ordered InP0.75As0.125Sb0.125 [Cm, No. 8], sheared by +3.38% between the [001] and [010] axes by PET-MAD-S 1.6 (machine-learned potential) -> ΔE vs. the undeformed cell 3.132 meV per atom, τ 1.072 GPa
Mn5FeSn2 [Amm2, No. 38], +2% [010] uniaxial strain by PET-OMat-S (machine-learned potential) -> ΔE vs. the undeformed cell 3.433 meV per atom, applied uniaxial stress (σ > 0 for tension) 4.065 GPa
AuAg3 [Cmmm, No. 65], sheared by +3.6% between the [010] and [100] axes by MACE-MPA-0 (machine-learned potential) -> ΔE vs. the undeformed cell 2.945 meV per atom, τ 1.461 GPa
ordered Hf0.5Zr0.5NbO4 [P2/m, No. 10], +3% [010] uniaxial strain by PET-OMAD-S (machine-learned potential) -> ΔE vs. the undeformed cell 6.334 meV per atom, applied uniaxial stress (σ > 0 for tension) 6.467 GPa
CdHgS2 [P3m1], +2% uniaxial strain along [0001], other dimensions held by GGA-PBEsol -> ΔE vs. the undeformed cell 2.593 meV per atom, applied uniaxial stress (σ > 0 for tension) 1.851 GPa
Pr2O3 [P-3m1, No. 164], +1.5% [1-100] uniaxial strain by SevenNet-0 (machine-learned potential) -> ΔE vs. the undeformed cell 0.697 meV per atom, applied uniaxial stress (σ > 0 for tension) 0.919 GPa
ordered Ba0.5Sr0.5TiO3 [Amm2, No. 38], sheared by +1.2% between the [010] and [001] axes by GGA-PBE -> ΔE vs. the undeformed cell 0.069 meV per atom, τ 0.168 GPa
GeSi5N8 [Pm], -1.2% biaxial strain in the (100) plane by GFN1-xTB (tight binding) -> ΔE vs. the undeformed cell 3.495 meV per atom, mean in-plane stress σ∥ (positive = tensile) -4.075 GPa